DFT results

Within r2SCAN meta-GGA, MgZn3S4 (Pm) is found to have an electron mass parallel to the b-axis of 0.22 mₑ, an effective electron mass at 19° to the ab-plane normal of 0.22 mₑ and an electron effective mass in a direction tilted 19 degrees from the a axis of 0.23 mₑ.

Within r²SCAN+rVV10, KNaPo5 (Cm) is found to have a potassium 3p occupation number per atom of 6.0, a centre of gravity of the occupied K 3p states with respect to the Fermi energy of -14.54 eV, a polonium 6p occupation number per atom of 4.3 and a centre of gravity of the occupied Po 6p states with respect to the Fermi energy of -2.45 eV.

Within r²SCAN+rVV10, MgHg2Te3 (Cc) is found to have an elastic shear modulus of 13.1 GPa, an E of 35.4 GPa, a Poisson's coefficient ν of 0.36, a density of 6.53 g/cm3, a bulk modulus (K) of 41.3 GPa and a universal anisotropy index (5G_V/GR + KV/KR − 6) of 1.1.

BaLu2Se4 (Pnma) was studied in r²SCAN+rVV10, where its hole effective mass along the a axis equals 0.31 mₑ, its hole effective mass along c equals 1.3 mₑ and its b-axis hole mass mh,b equals 1.9 mₑ.

Within r2SCAN meta-GGA, La6PdZn5 (Cmmm) is found to have a mean atoms-in-molecules (AIM) basin volume for La of 25.1 Å3, a mean atoms-in-molecules (AIM) basin volume for Pd of 30.1 Å3 and a mean atoms-in-molecules (AIM) basin volume for Zn of 26.7 Å3.

spinel zinc aluminum selenide was studied in r2SCAN meta-GGA, where its zz component of the Zn electric-field-gradient tensor in its principal axis system equals 0.00 ×10²¹ V/m², its zz component of the Al electric-field-gradient tensor in its principal axis system equals -0.17 ×10²¹ V/m², its quadrupole asymmetry parameter for aluminum equals 0.00, its magnitude of CQ(Al) equals 0.601 MHz, its highest-frequency Al NQR line equals 0.180 MHz and its zz component of the Se electric-field-gradient tensor in its principal axis system equals 6.24 ×10²¹ V/m².

Within r²SCAN+rVV10 shifted to the HSE06 gap, C8H10Ag2N6O4S (C2/c) is found to have a direct absorption onset at α = 1 μm⁻¹ of 3.60 eV, a calculated absorption onset relative to the band gap of 0.03 eV, a direct absorption onset at α = 10 μm⁻¹ of 3.99 eV, a direct optical absorption coefficient α at λ = 589 nm of 0.00 per μm and an ideal solar cell efficiency for a 0.5 μm thick absorber with direct absorption only of 0.8 %.

Fe3Ni2Rh2 (C2/m) was studied in HSE06 hybrid DFT, where its calculated bandgap energy equals 0.00 eV.

BaCaMgBi2 (Cmc2_1) was studied in r²SCAN+rVV10, where its zz component of the Ba electric-field-gradient tensor in its principal axis system equals -2.85 ×10²¹ V/m², its quadrupole asymmetry parameter for barium equals 0.93, its magnitude of CQ(Ba) equals 16.3 MHz, its highest-frequency Ba NQR line equals 9.23 MHz, its zz component of the Ca electric-field-gradient tensor in its principal axis system equals 1.17 ×10²¹ V/m² and its quadrupole asymmetry parameter for calcium equals 0.19.

Within r2SCAN meta-GGA, La2Ni4PdGe3 (P-4m2) is found to have a mean Bader effective charge QB of La of 1.56 e, a mean Bader effective charge QB of Ni of -0.34 e, a mean Bader effective charge QB of Pd of -0.59 e and a mean Bader effective charge QB of Ge of -0.39 e.

Cs3Na2I3Cl2 (I4/mmm) was studied in r²SCAN+rVV10 shifted to the HSE06 gap, where its long-wavelength limit of the optical refractive index n∞ equals 1.69, its clamped-ion dielectric permittivity ε(∞) equals 2.84, its refractive index at 589 nm equals 1.72, its double refraction at long wavelengths equals 0.005, its birefringence at 589 nm equals 0.005 and its Vd equals 30.

Within r2SCAN meta-GGA, Sr6CaY2Cu6Ga3O21 (Cc) is found to have a mean atoms-in-molecules (AIM) basin volume for Sr of 16.2 Å3, a mean atoms-in-molecules (AIM) basin volume for Ca of 10.9 Å3, a mean atoms-in-molecules (AIM) basin volume for Y of 11.8 Å3, a mean atoms-in-molecules (AIM) basin volume for Cu of 9.7 Å3, a mean atoms-in-molecules (AIM) basin volume for Ga of 9.7 Å3 and a mean atoms-in-molecules (AIM) basin volume for O of 13.4 Å3.

Y2Ir4ZnSi3 (P-4m2) was studied in r2SCAN meta-GGA, where its mean atoms-in-molecules (AIM) basin volume for Y equals 14.4 Å3, its mean atoms-in-molecules (AIM) basin volume for Ir equals 23.6 Å3, its mean atoms-in-molecules (AIM) basin volume for Zn equals 11.9 Å3 and its mean atoms-in-molecules (AIM) basin volume for Si equals 10.8 Å3.

HgThF6 (Fm-3m) was studied in r²SCAN shifted to the HSE06 gap+SOC, where its direct absorption onset at α = 10 μm⁻¹ equals 6.08 eV, its direct optical absorption coefficient α at λ = 589 nm equals 0.00 per μm and its ideal solar cell efficiency for a 0.5 μm thick absorber with direct absorption only equals 0.0 %.

Zr2NiPtCu2In2 (P-4m2) was studied in r2SCAN meta-GGA (remark: metallic, and in good metals electrons carry most of the heat), where its K/G equals 2.97, its longitudinal wave velocity equals 4.64 km s⁻¹, its sound velocity vT (shear mode) equals 2.23 km s⁻¹, its Debye-averaged speed of sound equals 2.51 km s⁻¹, its T_Debye equals 294 K and its theoretical minimum κL equals 0.78 W/mK.

Within HSE06 hybrid DFT, MgIn2O4 (P4122) is found to have a calculated direct gap Eg^dir of 3.07 eV and a calculated SOC-corrected band gap of 3.05 eV.

Within r²SCAN+U, TlSrNpBr6 (P-31c) is found to have a bromine 4p occupation number per atom of 5.5 and an occupied Br 4p band centre relative to the VBM of -2.30 eV.

Ca3Sn (P6_3/mmc) was studied in r2SCAN meta-GGA, where its minimum calcium–tin bond distance d_min equals 3.44 angstrom.

Within r2SCAN meta-GGA, Li2Mg2NiRhIn2 (P-4m2) is found to have a density of states at the Fermi energy of 0.40 per eV per atom.

Within r2SCAN meta-GGA, Sr2IrAu3Ge4 (P-4m2) is found to have a germanium 4p occupation number per atom of 3.1 and a centre of gravity of the occupied Ge 4p states with respect to the Fermi energy of -3.55 eV.

Y4SbPSe2 (P2/m) was studied in r²SCAN+rVV10, where its ε1 at 633 nm equals 4.7 and its Im(ε) at 633 nm equals 3.8.

Ba2USe2S2 (I4/mmm) was studied in r²SCAN+rVV10, where its site-projected magnetic moment of U equals 1.85 μB, its site-projected magnetic moment of Se equals -0.03 μB and its site-projected magnetic moment of S equals -0.05 μB.

TbCoGa5 (P4/mmm) was studied in r2SCAN meta-GGA, where its mean atoms-in-molecules (AIM) basin volume for Tb equals 16.1 Å3, its mean atoms-in-molecules (AIM) basin volume for Co equals 13.9 Å3 and its mean atoms-in-molecules (AIM) basin volume for Ga equals 17.7 Å3.

Within r2SCAN meta-GGA, Mg3Rh4Sn4 (Immm) is found to have a small-sphere absorption in water over the 400–700 nm range of 17 μm²/μm³ and a small-sphere absorption in water over the 700–1350 nm range of 5.7 μm²/μm³.